Calculated properties

Compound; System; Theory; Remark; Isotropic hyperfine parameter a(⁶⁹Ga) [MHz]; Axial hyperfine coupling constant b of ⁶⁹Ga (with A∥ = a + 2b) [MHz]
α-gallium(III) nitride; P-vacancy pair (P_N–V_N), charge 0, spin 1/2, about Cs symmetry, nucleus: Ga with 3 N at 1.96 to 1.97 Å and 1 Ga at 2.65 Å, 3.2 Å from the atom with the most spin; HSE06; the isotropic part lacks core polarization; 502; 27.6